Simulation summary

| Compound | Symmetry | System | Theory | Calculated band gap [eV] |
|---|---|---|---|---|
| Zr₃SSe₅ | P3m1, #156 | on the lattice of Sn3SSe5 | HSE06+D3(BJ) | 1.11 |
| AlTi₄Ge | I422, #97 | - | r2SCAN+SOC | 0.00 |